Computed values

formula & symmetry & case & method & remark & result \\
\hline
Be$_2$HgZnTe$_4$ & P3m1 & - & DFT (r2SCAN) & - & theoretical band gap E$_g$ 1.1 eV \\
Ba2Pt5Au5 & Pmmm & Hg substituting for Au (next to 2 Au and 4 Pt), 10% Hg & DFT (r2SCAN) & doubtful: the k-mesh, or the interpolation on it, may be too coarse & a 4.477 Å; b lattice parameter 5.652 Å; c-axis lattice parameter 9.846 Å \\
Hf$_3$Pt$_4$Si$_4$ & C2/m & As substitutional on Si (AsSi) (next to 3 Hf and 6 Pt), substitution level 1/12 & DFT (r2SCAN) & - & a 7.881 Å; b lattice parameter 13.04 Å; c-axis lattice parameter 4.014 Å; ⟨d$_{NN}$⟩ (dopant site, 9-fold coordination) 2.688 Å; ΔV$_{atom}$/V$_{atom}$ 0.854 % \\
Ba3Pd3Cu & C2/m & - & MACE-MPA-0 (machine-learned potential) & - & V/N 29 Å^3/atom \\
Cu3Au-type VIr$_3$ & - & Zr substitutional on vanadium (Zr$_{\mathrm{V}}$), 12.5% Zr doping & hybrid DFT (HSE06) & - & N(E) within ~0.4 eV of E$_F$ 0.337 states/eV per atom \\
CdZn$_3$S$_3$Se & Pma2 & neutral missing Se atom (VSe), pure-element reservoirs, 32-atom supercell & hybrid DFT (HSE06) & doubtful: it includes the strain energy of another functional's geometry & energy of formation 3.2 eV \\
MgHf2Pt4Zn & R-3m & (10-10) surface, 6.5 Å film & HISS & doubtful: it includes the strain energy of another functional's geometry & surface energy σ 1.7 J m-2 \\
stannite Cu2ZnGeSe4 & I-42m & Fe substituting for Cu, 1 in 8 & DFT-PBEsol & - & substitution energy E$_{sub}$ 0.8 eV \\
Pd$_2$Pt$_3$Te & C2/m & - & vdW-DF3-opt2 & doubtful: the average over energy may be far from the value at the Fermi level itself, and can even change the other way & N(E) within ~0.4 eV of E$_F$ 0.751 states/eV per atom \\
CuZn2Al & I4/mmm & neutral Cu vacancy, 36-atom cell & DFT-PBEsol & - & N(E) within ~0.4 eV of E$_F$ 0.328 states/eV per atom \\
hexagonal yttrium disilicide & - & Ir substitutional on Si (IrSi), substitution level 1/24 & v2-sregTM & - & N(E) within ~0.4 eV of E$_F$ 0.456 states/eV per atom \\
In3GaN2As2 & Amm2 & - & DFT (LDA) & - & N(E) within ~0.4 eV of E$_F$ 0.165 states/eV per atom \\
Y$_7$RuI$_{12}$ & R-3 & Lu substitutional on Y (LuY) (6-fold site), substitution level 1/14 & hybrid DFT (HSE06) & - & total spin moment per cell 2 Bohr magnetons; largest local spin magnetic moment μ$_{spin}$ 0.095 Bohr magnetons \\
LaNi$_2$O$_4$ & C2/c & Zr substitutional on La (ZrLa), substitution level 1/4 & r2SCAN50 & - & theoretical widest band gap in the vicinity of the Fermi level 3.652 eV; theoretical HOMO-LUMO energy gap ΔE$_{HL}$ 3.652 eV; total spin moment per cell 3 Bohr magnetons; largest local spin magnetic moment μ$_{spin}$ 1.265 Bohr magnetons \\
Li$_2$ReBr$_6$ & P-31m & two-dimensional crystal, 2 ML & DFT (LDA) & not the ground state & E$_{vac}$ − E$_{CBM}$ 5.7 eV \\
RuRhNi2 & I-4m2 & (100) surface, 7.2 Å film & DFT (r2SCAN) & - & N(E) within ~0.2 eV of E$_F$ 1.684 states/eV per atom \\